rev-vdW-DF2//r2SCAN+rVV10 predicts that the reaction RuCpEt(CO)2 → Ru(C5H5)Et(CO)* + CO (RuCpEt(CO)2 = dicarbonyl(cyclopentadienyl)(ethyl)ruthenium) on OH-terminated amorphous SiO2 (4.1 OH nm⁻²) (1.45 nm² cell) (remark: r2SCAN+rVV10 missed its lab check on barriers; one patch of a glass that a learned potential made; the slab has a lower form) has an Ea from the adsorbed state of 2.38 eV and a transition-state energy relative to the separated reactants of 1.41 eV.